Simulation summary

## near-interface H interstitial at SiO2 on GaN(1-100), d = 2.1 Å from interface 1 into a-SiO2, bonding: 1 O (q = +1), 1 Ga (q = -1)
TASK results
remark: one site in one model; a metastable level in HSE06; the H stays a proton, with its electrons on the stack's own atoms; its depth differs with its charge; the same calculation in HSE06 missed its lab check
transition level above valence band of GaN (0/-1): 2.78 eV

## near-interfacial oxygen vacancy in the HfO2/GaN(0001) system, interface 2 between GaN (N face, (000-1)) and amorphous HfO2, 1.9 Å into the HfO2, 2 Hf nearest neighbours
HSE results
remark: one site in one model; one charge is only metastable; the glass itself may hold the carrier; a nearby site is lower; a lower state of another sort isn't counted; includes a wider rearrangement of the stack; not converged with the cell's size; a lower structure may be missing; this method missed its lab check
transition level above valence band of GaN (+2/+1): 3.85 eV
transition level below conduction band of GaN (+2/+1): -0.64 eV
transition level above valence band of amorphous HfO2 (+2/+1): 4.63 eV
transition level below conduction band of amorphous HfO2 (+2/+1): 0.92 eV

## N3≡Si• + SH near the polar-face Si3N4/GaN interface, 1.0 Å from the N-face GaN (000-1) interface (interface 2) into the amorphous Si3N4
HSE results
remark: one site in one model; a metastable level; a lower structure may be missing; the passivant also bonds to other atoms; the passivant doesn't stay bonded at the defect; the defect moves or rebonds away from this site; this method missed its lab check
transition level above valence band of GaN (+4/+3): 1.42 eV